Calculated properties

## LiSr₂O₂Br [R-3m]
GGA-PBEsol results
lowest optical phonon at the zone centre (negative if imaginary): 52.17 cm⁻¹
mean electronic relative permittivity: 3.357
long-wavelength refractive index (mean over directions): 1.832
birefringence (extraordinary less ordinary index): -0.111

## LiRbGeF₆ [P312]
DD-r2SCANH+SOC results
theoretical smallest direct gap: 13.25 eV